Simulation summary

Task: estimate the HSE06 + SOC result for Al0.8125Ga0.1875As0.9375Sb0.0625/GaAs (substrate: AlAs0.9375Sb0.0625(001)).
Answer: conduction-band edge of GaAs above that of Al0.8125Ga0.1875As0.9375Sb0.0625 -0.277 eV, valence-band edge of Al0.8125Ga0.1875As0.9375Sb0.0625 above that of GaAs -0.377 eV, calculated band gap of Al0.8125Ga0.1875As0.9375Sb0.0625 1.85 eV and calculated band gap of GaAs 1.19 eV

Task: estimate the HSE06 + SOC result for In0.1875Al0.0625Ga0.75As/Ga0.9375Al0.0625As (substrate: GaAs(001)).
Answer: conduction-band edge of Ga0.9375Al0.0625As above that of In0.1875Al0.0625Ga0.75As 0.170 eV, valence-band edge of In0.1875Al0.0625Ga0.75As above that of Ga0.9375Al0.0625As 0.0819 eV, calculated band gap of In0.1875Al0.0625Ga0.75As 1.12 eV and calculated band gap of Ga0.9375Al0.0625As 1.37 eV

Task: estimate the HSE06 + SOC result for GaP0.625As0.375/Ga0.9375In0.0625P (substrate: GaP(001)).
Answer: conduction-band edge of Ga0.9375In0.0625P above that of GaP0.625As0.375 -0.000281 eV, valence-band edge of GaP0.625As0.375 above that of Ga0.9375In0.0625P 0.271 eV, calculated band gap of GaP0.625As0.375 1.89 eV and calculated band gap of Ga0.9375In0.0625P 2.16 eV

Task: estimate the HSE06 + SOC result for In0.6875Al0.3125As0.4375P0.5625/Al0.125In0.875As (substrate: InP(110)).
Answer: conduction-band edge of Al0.125In0.875As above that of In0.6875Al0.3125As0.4375P0.5625 -0.406 eV, valence-band edge of In0.6875Al0.3125As0.4375P0.5625 above that of Al0.125In0.875As -0.445 eV, calculated band gap of In0.6875Al0.3125As0.4375P0.5625 1.48 eV and calculated band gap of Al0.125In0.875As 0.625 eV

Task: estimate the HSE06 + SOC result for Ga0.375In0.625As/In0.375Al0.5625Ga0.0625As0.3125Sb0.6875 (substrate: In0.625Al0.375As(001)).
Answer: conduction-band edge of In0.375Al0.5625Ga0.0625As0.3125Sb0.6875 above that of Ga0.375In0.625As 1.10 eV, valence-band edge of Ga0.375In0.625As above that of In0.375Al0.5625Ga0.0625As0.3125Sb0.6875 -0.475 eV, calculated band gap of Ga0.375In0.625As 0.514 eV and calculated band gap of In0.375Al0.5625Ga0.0625As0.3125Sb0.6875 1.14 eV

Q: What does HSE06 + SOC give for Ga0.125In0.875P/InP (substrate: InP(110))?
A: The conduction-band edge of InP above that of Ga0.125In0.875P is 0.0331 eV, the valence-band edge of Ga0.125In0.875P above that of InP is 0.0376 eV, the calculated band gap of Ga0.125In0.875P is 1.31 eV and the calculated band gap of InP is 1.38 eV.

Q: What does HSE06 + SOC give for Ge0.90625Si0.09375/In0.0625Al0.9375As0.3125P0.6875 (substrate: GaAs(110)) (remark: this method failed a lab check: barrier for electrons)?
A: The conduction-band edge of In0.0625Al0.9375As0.3125P0.6875 above that of Ge0.90625Si0.09375 is -0.109 eV.

Task: estimate the HSE06 + SOC result for Ga0.5Al0.5Sb/In0.3125Al0.6875As0.5Sb0.5 (substrate: InAs(001)).
Answer: conduction-band edge of In0.3125Al0.6875As0.5Sb0.5 above that of Ga0.5Al0.5Sb -0.196 eV, valence-band edge of Ga0.5Al0.5Sb above that of In0.3125Al0.6875As0.5Sb0.5 0.335 eV, calculated band gap of Ga0.5Al0.5Sb 1.18 eV and calculated band gap of In0.3125Al0.6875As0.5Sb0.5 1.32 eV

Task: estimate the HSE06 + SOC result for Cd0.5625Zn0.4375Se/Hg0.1875Cd0.0625Mg0.75Se (substrate: Zn0.375Cd0.625Se(001)).
Answer: conduction-band edge of Hg0.1875Cd0.0625Mg0.75Se above that of Cd0.5625Zn0.4375Se 0.273 eV, valence-band edge of Cd0.5625Zn0.4375Se above that of Hg0.1875Cd0.0625Mg0.75Se 0.378 eV, calculated band gap of Cd0.5625Zn0.4375Se 1.67 eV and calculated band gap of Hg0.1875Cd0.0625Mg0.75Se 2.32 eV

Q: What does HSE06 + SOC give for In0.5Ga0.5Sb/In0.1875Al0.8125Sb on In0.25Al0.75Sb(001)?
A: The conduction-band edge of In0.1875Al0.8125Sb above that of In0.5Ga0.5Sb is 0.761 eV, the valence-band edge of In0.5Ga0.5Sb above that of In0.1875Al0.8125Sb is 0.411 eV, the calculated band gap of In0.5Ga0.5Sb is 0.271 eV and the calculated band gap of In0.1875Al0.8125Sb is 1.44 eV.

Q: What does HSE06 + SOC give for Ga0.625In0.375As/In0.25Al0.5625Ga0.1875As (substrate: In0.375Al0.625As(001))?
A: The conduction-band edge of In0.25Al0.5625Ga0.1875As above that of Ga0.625In0.375As is 0.618 eV, the valence-band edge of Ga0.625In0.375As above that of In0.25Al0.5625Ga0.1875As is 0.277 eV, the calculated band gap of Ga0.625In0.375As is 0.726 eV and the calculated band gap of In0.25Al0.5625Ga0.1875As is 1.62 eV.

Q: What does HSE06 + SOC give for Zn0.3125Cd0.6875Se/Cd0.75Mg0.25S0.875Se0.125 on InP(001)?
A: The conduction-band edge of Cd0.75Mg0.25S0.875Se0.125 above that of Zn0.3125Cd0.6875Se is 0.198 eV, the valence-band edge of Zn0.3125Cd0.6875Se above that of Cd0.75Mg0.25S0.875Se0.125 is 0.656 eV, the calculated band gap of Zn0.3125Cd0.6875Se is 1.56 eV and the calculated band gap of Cd0.75Mg0.25S0.875Se0.125 is 2.41 eV.

Q: What does HSE06 + SOC give for In0.1875Al0.8125As0.0625Sb0.9375/In0.9375Al0.0625As on GaSb(110)?
A: The conduction-band edge of In0.9375Al0.0625As above that of In0.1875Al0.8125As0.0625Sb0.9375 is -1.28 eV, the valence-band edge of In0.1875Al0.8125As0.0625Sb0.9375 above that of In0.9375Al0.0625As is 0.352 eV, the calculated band gap of In0.1875Al0.8125As0.0625Sb0.9375 is 1.26 eV and the calculated band gap of In0.9375Al0.0625As is 0.334 eV.

Q: What does HSE06 + SOC give for GaAs/AlAs (substrate: In0.1875Al0.8125As(001))?
A: The conduction-band edge of AlAs above that of GaAs is 0.205 eV, the valence-band edge of GaAs above that of AlAs is 0.600 eV, the calculated band gap of GaAs is 1.07 eV and the calculated band gap of AlAs is 1.87 eV.
As measured, the interface of AlAs with GaAs has a valence band offset of 0.45 eV (GaAs's edge is the higher, summary of experimental conduction and valence offset data). As measured, the interface of GaAs with AlAs has a conduction band offset of 0.29 eV (AlAs's edge is the higher, 300 K).

Task: estimate the HSE06 + SOC result for Cd0.8125Zn0.1875Se/Cd0.8125Mg0.1875S0.5625Se0.4375 (substrate: InP(001)).
Answer: conduction-band edge of Cd0.8125Mg0.1875S0.5625Se0.4375 above that of Cd0.8125Zn0.1875Se 0.180 eV, valence-band edge of Cd0.8125Zn0.1875Se above that of Cd0.8125Mg0.1875S0.5625Se0.4375 0.428 eV, calculated band gap of Cd0.8125Zn0.1875Se 1.46 eV and calculated band gap of Cd0.8125Mg0.1875S0.5625Se0.4375 2.07 eV

Task: estimate the HSE06 + SOC result for InP0.875As0.125/Al0.5625In0.4375As (substrate: InP(001)).
Answer: conduction-band edge of Al0.5625In0.4375As above that of InP0.875As0.125 0.366 eV, valence-band edge of InP0.875As0.125 above that of Al0.5625In0.4375As -0.0726 eV, calculated band gap of InP0.875As0.125 1.23 eV and calculated band gap of Al0.5625In0.4375As 1.53 eV

Task: estimate the a dielectric-dependent hybrid + SOC result for BaSnO3/LaScO3 (substrate: BaSnO3(001)) (remark: this method failed a lab check: barrier for electrons).
Answer: conduction-band edge of LaScO3 above that of BaSnO3 3.51 eV

Task: estimate the HSE06 + SOC result for Ga0.8125Al0.1875Sb/InSb0.0625As0.9375 (substrate: GaSb(001)).
Answer: conduction-band edge of InSb0.0625As0.9375 above that of Ga0.8125Al0.1875Sb -1.02 eV, valence-band edge of Ga0.8125Al0.1875Sb above that of InSb0.0625As0.9375 0.426 eV, calculated band gap of Ga0.8125Al0.1875Sb 0.800 eV and calculated band gap of InSb0.0625As0.9375 0.208 eV

Q: What does a dielectric-dependent hybrid + SOC give for Ag0.5K0.5SbO3/La0.5Bi0.5Ga0.75Sc0.25O3 (substrate: SrTiO3(001)) (remark: this method failed a lab check: barrier for electrons)?
A: The conduction-band edge of La0.5Bi0.5Ga0.75Sc0.25O3 above that of Ag0.5K0.5SbO3 is 3.07 eV.

Task: estimate the HSE06 + SOC result for Al0.8125In0.1875P/GaAs (substrate: GaAs(001)).
Answer: conduction-band edge of GaAs above that of Al0.8125In0.1875P 0.140 eV, valence-band edge of Al0.8125In0.1875P above that of GaAs -0.874 eV, calculated band gap of Al0.8125In0.1875P 2.04 eV and calculated band gap of GaAs 1.30 eV

Q: What does HSE06 + SOC give for Cd0.75Zn0.25Se/Zn0.125Cd0.5Mg0.375S0.9375Se0.0625 (substrate: InP(001))?
A: The conduction-band edge of Zn0.125Cd0.5Mg0.375S0.9375Se0.0625 above that of Cd0.75Zn0.25Se is 0.451 eV, the valence-band edge of Cd0.75Zn0.25Se above that of Zn0.125Cd0.5Mg0.375S0.9375Se0.0625 is 0.771 eV, the calculated band gap of Cd0.75Zn0.25Se is 1.51 eV and the calculated band gap of Zn0.125Cd0.5Mg0.375S0.9375Se0.0625 is 2.73 eV.

Task: estimate the HSE06 + SOC result for Ga0.375Al0.625N/GaN (substrate: AlN(0001)).
Answer: conduction-band edge of GaN above that of Ga0.375Al0.625N -0.768 eV, calculated band gap of Ga0.375Al0.625N 4.69 eV and calculated band gap of GaN 3.32 eV

Task: estimate the HSE06 + SOC result for GaP/Ga0.1875Al0.8125P (substrate: GaP(001)).
Answer: conduction-band edge of Ga0.1875Al0.8125P above that of GaP -0.493 eV, valence-band edge of GaP above that of Ga0.1875Al0.8125P 0.483 eV, calculated band gap of GaP 2.22 eV and calculated band gap of Ga0.1875Al0.8125P 2.21 eV

Task: estimate the HSE06 + SOC result for Si/Si0.25Ge0.625Sn0.125 (substrate: Si0.6875Ge0.3125(001)).
Answer: conduction-band edge of Si0.25Ge0.625Sn0.125 above that of Si 0.391 eV, valence-band edge of Si above that of Si0.25Ge0.625Sn0.125 -0.897 eV, calculated band gap of Si 0.918 eV and calculated band gap of Si0.25Ge0.625Sn0.125 0.411 eV

Task: estimate the HSE06 + SOC result for AlSb/Ga0.125In0.875As (substrate: InP0.75Sb0.25(110)).
Answer: conduction-band edge of Ga0.125In0.875As above that of AlSb -1.22 eV, valence-band edge of AlSb above that of Ga0.125In0.875As 0.309 eV, calculated band gap of AlSb 1.23 eV and calculated band gap of Ga0.125In0.875As 0.314 eV

Q: What does HSE06 + SOC give for GaSb0.6875As0.3125/GaSb0.4375As0.5625 (substrate: InP(001))?
A: The conduction-band edge of GaSb0.4375As0.5625 above that of GaSb0.6875As0.3125 is -0.174 eV, the valence-band edge of GaSb0.6875As0.3125 above that of GaSb0.4375As0.5625 is 0.213 eV, the calculated band gap of GaSb0.6875As0.3125 is 0.652 eV and the calculated band gap of GaSb0.4375As0.5625 is 0.690 eV.

Q: What does HSE06 + SOC give for AlSb0.6875As0.3125/GaSb0.6875As0.3125 (substrate: GaSb0.6875As0.3125(110))?
A: The conduction-band edge of GaSb0.6875As0.3125 above that of AlSb0.6875As0.3125 is -0.389 eV, the valence-band edge of AlSb0.6875As0.3125 above that of GaSb0.6875As0.3125 is -0.427 eV, the calculated band gap of AlSb0.6875As0.3125 is 1.41 eV and the calculated band gap of GaSb0.6875As0.3125 is 0.598 eV.

Task: estimate the a dielectric-dependent hybrid + SOC result for PbSnO3/SrSnO3 (substrate: Y0.5Bi0.5ScO3(001)) (remark: this method failed a lab check: barrier for electrons).
Answer: conduction-band edge of SrSnO3 above that of PbSnO3 0.204 eV

Q: What does HSE06 + SOC give for InAs0.4375P0.5625/In0.3125Al0.4375Ga0.25As on In0.3125Al0.4375Ga0.25As(001)?
A: The conduction-band edge of In0.3125Al0.4375Ga0.25As above that of InAs0.4375P0.5625 is 0.441 eV, the valence-band edge of InAs0.4375P0.5625 above that of In0.3125Al0.4375Ga0.25As is 0.113 eV, the calculated band gap of InAs0.4375P0.5625 is 0.907 eV and the calculated band gap of In0.3125Al0.4375Ga0.25As is 1.46 eV.

Q: What does HSE06 + SOC give for InP0.125As0.875/In0.375Al0.25Ga0.375As (substrate: InP(001))?
A: The conduction-band edge of In0.375Al0.25Ga0.375As above that of InP0.125As0.875 is 0.383 eV, the valence-band edge of InP0.125As0.875 above that of In0.375Al0.25Ga0.375As is 0.167 eV, the calculated band gap of InP0.125As0.875 is 0.447 eV and the calculated band gap of In0.375Al0.25Ga0.375As is 0.997 eV.

Q: What does HSE06 + SOC give for InAs0.5P0.25Sb0.25/Al0.3125Ga0.6875As0.0625Sb0.9375 (substrate: InAs(110))?
A: The conduction-band edge of Al0.3125Ga0.6875As0.0625Sb0.9375 above that of InAs0.5P0.25Sb0.25 is 0.970 eV, the valence-band edge of InAs0.5P0.25Sb0.25 above that of Al0.3125Ga0.6875As0.0625Sb0.9375 is -0.252 eV, the calculated band gap of InAs0.5P0.25Sb0.25 is 0.261 eV and the calculated band gap of Al0.3125Ga0.6875As0.0625Sb0.9375 is 0.979 eV.

Q: What does HSE06 + SOC give for Mg0.6875Hg0.3125Te/CdTe (substrate: CdTe(110))?
A: The conduction-band edge of CdTe above that of Mg0.6875Hg0.3125Te is -0.0590 eV, the valence-band edge of Mg0.6875Hg0.3125Te above that of CdTe is -0.232 eV, the calculated band gap of Mg0.6875Hg0.3125Te is 1.56 eV and the calculated band gap of CdTe is 1.27 eV.